{"compound": "perovskite SrZrO3 with 2 Nb for Zr and 1 Sr vacancy in 8 formula units", "system": "lowest arrangement found, stress-free, space group P1, pseudocubic axes a ≤ b ≤ c", "method": "r2SCAN+rVV10", "remark": "not checked against measurements; the cell is polar, so this may be a frozen ferroelectric's response; includes local shifts around the defects", "point-charge polarization with formal ionic charges [μC/cm2]": 4.7}
{"compound": "Si(100)-(2×1), with one NH2 and one H on each dimer, and every NH2 on the same side of the row", "system": "reaction N-H* + Sn(NMe2)4 → N-Sn(NMe2)3* + HNMe2 (first ligand exchange), 1.18 nm² cell", "method": "r2SCAN+rVV10", "remark": "its k-points omit Γ, so the gap may be too wide", "vacuum-aligned highest occupied eigenvalue of the initial slab [eV]": -4.53, "lowest unoccupied eigenvalue of the slab prior to the step (E_vac = 0) [eV]": -3.01, "E_HOMO − E_vac of the slab after the reaction step with any gaseous product removed [eV]": -4.04}
{"compound": "reaction TiCpCl3* + SiI3* → TiCpCl2* + SiClI3* on Si/Ti-terminated C54-TiSi2(131) (axes a < b < c)", "method": "optB88-vdW//rev-vdW-DF2", "remark": "the same calculation in rev-vdW-DF2 missed its lab check; only an estimate, as no saddle converged; a reactant or product has no intact minimum", "ETS − EIS, with the reactants adsorbed separately as the initial state [eV]": 1.64}
{"compound": "bare monoclinic-phase ZrO2 (-111) substrate", "system": "surface O atom (bonded to 2 Zr, and to B of the adsorbate; level with the adsorbate-free surface's top heavy atom) beside intact adsorbed BCl3, coverage 0.75 per nm²", "method": "HSE06 ΔSCF on r2SCAN+rVV10 geometries", "remark": "its lab check passed, but had no case like this", "BE(O 1s) relative to E_vac of the surface prior to adsorption (single-line experimental calibration) [eV]": 535.98, "O 1s core-level shift with respect to the substrate line [eV]": 0.80}
{"compound": "the gas-phase addition Mo((CH3)3CN)2Cl2 + SiH2Cl2 → Mo(SiH2ClNC(CH3)3)((CH3)3CN)Cl3", "method": "ωB97X-D3(BJ)", "entropy change from separated reactants to the transition state on the singlet potential energy surface at 298 K and 1 bar [J/(mol K)]": -211.2, "ΔZPE‡ (singlet, relative to separated reactants) [kJ mol⁻¹]": 7.8}
{"compound": "zinc-blende GaAs", "space_group": "F-43m", "system": "Be on Ga's site next to O on As's site, charge 0, C3v symmetry, local vibrational mode: the 3rd highest of 3, shared by the defect's O and Be", "method": "PBEsol at r2SCAN's lattice", "vibrational wavenumber in the harmonic approximation using a cell with 64 sites and a single k point [cm^-1]": 300}
{"compound": "amorphous oxide with a metal composition of In:Ga:Zn = 2:3:1", "system": "O atom (neighbours Zn at 1.98 Å (which has 5 O), In at 2.14 Å (6 O), In at 2.22 Å (4 O), In at 2.35 Å (6 O); 3.53 Å from the defect) at an O vacancy (charge 0; the missing O was bonded to 1 In, 1 Ga and 1 Zn; nearest metals In at 1.8 Å, Ga at 2.0 Å, Zn at 2.2 Å, In at 3.3 Å and In at 3.5 Å)", "method": "LAK with a full core hole on r2SCAN geometries", "remark": "such values missed their lab check; a learned potential made the glass; includes a lasting rearrangement of the glass", "shift in the O K-edge absorption threshold with respect to the same atom without the defect [eV]": -0.20, "O K-edge XAS spectral centroid relative to that of the same atom in the absence of the defect [eV]": 0.22}
{"compound": "bare tetragonal SrTiO3(001), TiO2-ended", "system": "ordered monolayer of the alcohol C4H10O (R-OH → RO* + H*, R = butyl, H* on a surface anion), 4.95 molecules per nm², 3 per cell", "method": "BEEF-vdW on rev-vdW-DF2 geometries", "remark": "not checked against measurements; protons moved, so the layer isn't quite the equation's product", "average reaction energy per adsorbate (uncoated surface and gas as reference, negative = favourable) [eV]": -1.30}